Computed values

[r2SCAN+D3(BJ)] γ-InSe, (0001)-plane biaxial strain: +1.2%: lattice constant a = 4.072 Å, lattice constant c = 25.08 Å, density = 5.363 g/cm³, mean distance to the nearest neighbour = 2.656 Å, shortest distance from In to its first shell of neighbours = 2.656 Å, longest distance from In to its first shell of neighbours = 2.789 Å; vs experiment: unstrained InSe (rhombohedral, R3m): density 5.53 g/cm³; unstrained InSe (γ-3R, R3m): a = 4, c = 24.946 Å (single crystal)